Computed values

[RPBE//r²SCAN+rVV10] amorphous GaF3, reaction Ga(NH3)* + 3 F* → Ga vacancy + GaF3(NH3)(g) at a top Ga atom (originally bonded to 5 F), 1.39 nm² cell (remark: not checked against measurements; one site of one small amorphous model): desorption energy of the etching product = 1.12 eV